ωB97M-V//ωB97X-D3(BJ) run on the gas-phase dissociation SiCl4(PMe3)⁻ → SiCl3(PMe3) + Cl⁻ (remark: not checked against measurements) finished: dissociation energy (T = 0 K) = 1.32 eV
ωB97M-V//ωB97X-D3(BJ) run on fragmentation pathway [LaO(OH)]⁺ → La(OH) + [O]⁺ (gas phase) (remark: not checked against measurements) finished: dissociation energy (T = 0 K) = 12.87 eV
ωB97M-V//ωB97X-D3(BJ) run on gas-phase dissociation CoCl2(OMe2)⁺ → CoCl2 + Me2O⁺ (remark: not checked against measurements) finished: dissociation energy (T = 0 K) = 1.38 eV
ωB97M-V//ωB97X-D3(BJ) run on gas-phase Cl-loss channel [GeCl2I2]⁺ → [GeClI2]⁺ + Cl (remark: not checked against measurements) finished: dissociation energy (T = 0 K) = 1.87 eV
ωB97M-V//ωB97X-D3(BJ) run on anion dissociation (TaOF⁻ → TaO + F⁻, gas phase) (remark: not checked against measurements) finished: dissociation energy (T = 0 K) = 4.23 eV
ωB97M-V//ωB97X-D3(BJ) run on anion dissociation (SiBrI2⁻ → SiI2 + Br⁻, gas phase) (remark: not checked against measurements) finished: dissociation energy (T = 0 K) = 2.20 eV
ωB97M-V//ωB97X-D3(BJ) run on gas-phase dissociation TaF5(C2H4)⁺ (in loosely held pieces) → TaF5⁺ + C2H4 (remark: not checked against measurements; DFT may falsely share the charge between the ion's pieces) finished: dissociation energy (T = 0 K) = 3.65 eV
ωB97M-V//ωB97X-D3(BJ) run on the gas-phase dissociation Mo(cod)(CO)⁻ → Mo(CO)⁻ + cod, cod: 1,5-cyclooctadiene (remark: not checked against measurements; a ground state's spin is unsure; spin-contaminated) finished: dissociation energy (T = 0 K) = 2.68 eV
ωB97M-V//ωB97X-D3(BJ) run on gas-phase dissociation mmp⁻ → CH3OCH2C(O)CH3⁻ + CH3, parent molecule: 1-methoxy-2-methyl-2-propoxyl radical (remark: not checked against measurements) finished: dissociation energy (T = 0 K) = 2.84 eV
ωB97M-V//ωB97X-D3(BJ) run on anion dissociation (MnCl(CO)5⁻ → Mn(CO)5 + Cl⁻, gas phase) (remark: not checked against measurements) finished: dissociation energy (T = 0 K) = 1.00 eV
ωB97M-V//ωB97X-D3(BJ) run on anion dissociation (GeClBr3⁻ → GeClBr2 + Br⁻, gas phase) (remark: not checked against measurements) finished: dissociation energy (T = 0 K) = 2.00 eV
ωB97M-V//ωB97X-D3(BJ) run on gas-phase dissociation InCl3(NMe3)⁺ (in loosely held pieces) → InCl2(NMe3) + Cl⁺ (remark: not checked against measurements) finished: dissociation energy (T = 0 K) = 8.16 eV
ωB97M-V//ωB97X-D3(BJ) run on gas-phase dissociation PbMe⁺ → Pb⁺ + CH3 (remark: not checked against measurements) finished: dissociation energy (T = 0 K) = 1.81 eV
ωB97M-V//ωB97X-D3(BJ) run on gas-phase H-loss channel [C2HF5]⁺ → [C2F5]⁺ + H, parent molecule: pentafluoroethane (remark: not checked against measurements) finished: dissociation energy (T = 0 K) = 1.63 eV
ωB97M-V//ωB97X-D3(BJ) run on gas-phase dissociation MgCpBr⁺ → MgCp + Br⁺ (remark: not checked against measurements) finished: dissociation energy (T = 0 K) = 7.23 eV
ωB97M-V//ωB97X-D3(BJ) run on gas-phase dissociation TaEtCl2⁻ → TaCl2 + C2H5⁻ (remark: not checked against measurements; a ground state's spin is unsure) finished: dissociation energy (T = 0 K) = 4.28 eV